First-principles data

orthorhombic NaZnHBr$_2$ (space group Pmmm), pressurized to 15 GPa; RPBE; theoretical energy band gap 1.37 eV
cubic NiIn$_2$S$_4$ (space group Fd$\bar{3}$m), -2.25% strain applied along the [111] axis; SevenNet-0 (machine-learned potential); strain energy E$_s$ 2.744 meV atom⁻¹; axial stress under uniaxial loading (tensile positive) -1.829 GPa
monoclinic BiNbSe$_4$ (space group Cm); DFT (PBE); E$_f$ -0.44 eV atom⁻¹
tetragonal SrAl$_2$HfO$_6$ (space group P4/mmm); MACE-MPA-0 (machine-learned potential); polycrystalline shear modulus in the Voigt-Reuss-Hill approximation 107.4 GPa; Young's modulus (Voigt–Reuss–Hill average) 269.6 GPa; second-order elastic constant C$_{11}$ 298.9 GPa; second-order elastic constant C$_{12}$ 146.0 GPa; second-order elastic constant C$_{13}$ 104.0 GPa; second-order elastic constant C$_{33}$ 350.0 GPa